compound  case  functional  remark  result
O vacancy with an extra NH near the interface between amorphous InGaZnO4 and its amorphous SiO2 overlayer (structural model 2)  3.2 Å into the a-InGaZnO4 from interface 1  hybrid DFT (HSE06)  one site in one model; a metastable level; the glass itself may hold the carrier; the passivant doesn't stay bonded at the defect; includes a wider rearrangement of the stack; this method missed its lab check  +1/0 trap level above the valence band edge of amorphous InGaZnO4 0.85 eV
V_O + Cl near the interface of a-Al2O3 on a-InGaZnO4  6.4 Å into the a-InGaZnO4 from interface 1  HISS  one site in one model; includes a wider rearrangement of the stack; the same calculation in HSE06 missed its lab check  +3/+1 trap level above the valence band edge of amorphous InGaZnO4 1.42 eV